{"formula": "an O vacancy near the interface of SiO2 on 4H-SiC(1-100)", "case": "0.4 Å into the amorphous SiO2 from interface 1, at a site bonded to 2 Si", "xc": "r2SCAN", "remark": "one site in one model; one charge is only metastable; its rebonding leaves an atom further out short of a bond; involves a charge that breaks a bond of the interface's own; the same calculation in HSE06 missed its lab check", "transition level above valence band of 4H-SiC (-1/-2) [eV]": 2.84}
{"formula": "Si on C's site near the interface of Al2O3 on 4H-SiC(0001)", "case": "0.5 Å into the 4H-SiC from interface 2, the C face, (000-1), of 4H-SiC against Al2O3, at a site bonded to 1 O + 3 Si", "xc": "TASK", "remark": "one site in one model; one charge is only metastable; not converged with the cell's size; the same calculation in HSE06 missed its lab check", "transition level above valence band of 4H-SiC (+2/+1) [eV]": -0.08}